Simulation summary

SCAN predicts that Pb3 Se1 Sn1 Te3 [P4/mmm, #123] (+2% biaxial strain in the (001) plane) has an energy difference ΔE with respect to the unstrained lattice of 9.873 meV/atom and a ⟨σ∥⟩ (tension positive) of 2.255 GPa. PET-MAD-S 1.6 (machine-learned potential) gives Co1 Ge2 Ir1 [Pmn2_1, #31] (+2% uniaxial strain along [010]) an energy difference ΔE with respect to the unstrained lattice of 4.209 meV/atom and a σ_uniaxial (tensile > 0) of 4.455 GPa. DFT (PBEsol) predicts that Ca1 Cd2 Te5 Zn2 [R3m, #160] (+0.75% uniaxial strain along [0001]) has an energy difference ΔE with respect to the unstrained lattice of 0.337 meV/atom and a σ_uniaxial (tensile > 0) of 0.438 GPa. DFT (PBEsol) gives Cs1 Pb2 Rb1 S1 Te2 [Cm, #8] (+1.8% shear strain between [001] and [010]) an energy difference ΔE with respect to the unstrained lattice of 0.248 meV/atom and a shear stress component of 0.106 GPa. r2SCAN meta-GGA gives B1 Ga1 N1 P1 [P3m1, #156] (-4.5% biaxial strain in the (10-10) plane) an energy difference ΔE with respect to the unstrained lattice of 72.27 meV/atom and a ⟨σ∥⟩ (tension positive) of -23.18 GPa. PET-OMAD-S+D3(BJ) (machine-learned potential) predicts that Ga1 In1 O4 Zn1 [R3m, #160] (+1% uniaxial strain along [0001]) has an energy difference ΔE with respect to the unstrained lattice of 0.651 meV/atom and a σ_uniaxial (tensile > 0) of 1.804 GPa. PET-OMat-S+D3(BJ) (machine-learned potential) gives Al4 In1 N5 [R-3m, #166] (-1.6% biaxial strain in the (0001) plane) an energy difference ΔE with respect to the unstrained lattice of 9.304 meV/atom and a ⟨σ∥⟩ (tension positive) of -10.46 GPa. r2SCAN meta-GGA predicts that Ge1 Mg1 N2 [I-42d, #122] (-2.4% biaxial strain in the (110) plane) has an energy difference ΔE with respect to the unstrained lattice of 13.32 meV/atom and a ⟨σ∥⟩ (tension positive) of -7.355 GPa. DFT (PBEsol) gives InGaTe2 [I4/mcm] (-1.5% uniaxial strain along [100], other dimensions held) an energy difference ΔE with respect to the unstrained lattice of 0.967 meV/atom and a σ_uniaxial (tensile > 0) of -0.742 GPa. PET-OMat-S (machine-learned potential) predicts that AgF [P63/mmc] (+2.4% biaxial strain in the (0001) plane) has an energy difference ΔE with respect to the unstrained lattice of 1.556 meV/atom and a ⟨σ∥⟩ (tension positive) of 0.730 GPa. PET-OMat-S (machine-learned potential) predicts that As1 Te2 [C2/m, #12] (+1.5% shear strain between [001] and [010]) has an energy difference ΔE with respect to the unstrained lattice of 0.089 meV/atom and a shear stress component of 0.070 GPa. r2SCAN meta-GGA gives Al2 S4 Sr1 [I422, #97] (+1.6% biaxial strain in the (110) plane) an energy difference ΔE with respect to the unstrained lattice of 3.700 meV/atom and a ⟨σ∥⟩ (tension positive) of 1.529 GPa. DFT (PBEsol) gives AlPS4 [I-4] (+0.5% biaxial strain in the (001) plane) an energy difference ΔE with respect to the unstrained lattice of -0.036 meV/atom and a ⟨σ∥⟩ (tension positive) of 0.102 GPa. r2SCAN meta-GGA gives Al4 As1 Ga1 Sb4 [R3m, #160] (+3% biaxial strain in the (0001) plane) an energy difference ΔE with respect to the unstrained lattice of 18.44 meV/atom and a ⟨σ∥⟩ (tension positive) of 3.352 GPa. OFR2 gives baddeleyite-type NbNO [P21/c] (+1.5% biaxial strain in the (010) plane, other dimensions held) an energy difference ΔE with respect to the unstrained lattice of 7.833 meV/atom and a ⟨σ∥⟩ (tension positive) of 8.004 GPa. PET-OMAD-S (machine-learned potential) predicts that ε-In2S3 (+3% shear strain between [0001] and [1-100]) has an energy difference ΔE with respect to the unstrained lattice of 1.225 meV/atom and a shear stress component of 0.601 GPa.